DFT results

HSE06 predicts that MgAs4 (space group No. 92) has a calculated lowest direct bandgap of 1.48 eV.
r2SCAN+rVV10 gives Zn4TeSe3 (space group No. 121) a calculated lowest direct bandgap of 1.74 eV.